Calculated properties

(101)-oriented α-cristobalite SiO2 with 4.9 single surface silanol groups per square nanometer, etch step (*CH2)(*O)2SiF + CH3F(g) → (*CH2)(*O)SiF2 + *OCH3 (CH3F breaking the Si-O back bond; CH2 in place of one of the site's O neighbours), 1.63 nm² cell by transition-state theory on rev-vdW-DF2//r2SCAN+rVV10 (remark: r2SCAN+rVV10 missed its lab check on barriers; a lower path may exist) => log10 of the reaction rate per free site in s⁻¹ from the gas phase at 1 Torr and 25 °C -46.3, log10 of the reaction rate per free site in s⁻¹ from the gas phase at 1 Torr and 250 °C -25.8, log10 of the reaction rate per free site in s⁻¹ from the gas phase at 1 Torr and 600 °C -14.7, log base 10 of the per-second reaction rate constant of the adsorbed species at 25 °C -42.2, log base 10 of the per-second reaction rate constant of the adsorbed species at 250 °C -19.4, log base 10 of the per-second reaction rate constant of the adsorbed species at 600 °C -7.2